Calculated properties

tetragonal Pd-Mg-Al compound Pd2MgAl in P4/mmm
functional: PET-OMAD-S (machine-learned potential)
remark: doubtful: the cell and its end members may not have kept one structure
enthalpy of mixing ΔH_mix from the Pm-3m end members PdAl and PdMg: -21.36 meV atom⁻¹